- CuPt-ordered In<sub>0.5</sub>Ga<sub>0.5</sub>P(11-20) surface, t<sub>film</sub> = 4.0 Å: PBEsol average nearest-neighbour interatomic distance 2.343 Å, geometric slab thickness excluding atomic radii 2.653 Å, min. internuclear distance 2.285 Å
- ZrC, (110) film, about 8 Å thick, with Hf for the outermost Zr: PBEsol average nearest-neighbour interatomic distance 2.244 Å, thickness between the outermost atoms 6.468 Å, first-neighbor distance from a substitutional site to the film's host atoms 2.172 Å